First-principles data

- cubic CoIr7 (#225), Al_Co, 1 out of 4: r2SCAN lattice constant a 7.647 Å, mean distance from the doped site to its 12 nearest neighbours 2.719 Å, change in volume per atom 0.203 %